First-principles data

compound & symmetry & case & theory & remark & result \\
\hline
Ga₂O₃ in the amorphous phase & - & O atom (bonded to 3 Ga; 3.36 Å from the defect) at interstitial H (charge -1; as H on metal; nearest metals Ga at 1.6 Å, Ga at 1.8 Å, Ga at 3.3 Å, Ga at 3.3 Å and Ga at 3.4 Å) & DFT (r2SCAN) & not checked against measurements; a learned potential made the glass; usually not the lowest form at this charge; without the cell's charged background, about 0.2 eV higher per unit of positive charge; with the core hole its sign may differ & initial-state O 1s binding-energy shift (relative to its element's mean in the defect-free film) -0.29 eV; initial-state O 1s binding-energy shift (relative to the same atom without the defect) 0.01 eV \\
hexagonal Re & P6₃/mmc, No. 194 & self-supporting film (orientation (101̄0), thickness 1.19 nm), 10 atomic layers, Re termination top and bottom, bulk-truncated d_12 = 0.80 Å & RPBE on rescaled r2SCAN geometries & not checked against measurements & excess energy over the bulk crystal (0 K) 0.420 eV/atom; excess energy per nominal surface area (0 K) 2.69 J/m² \\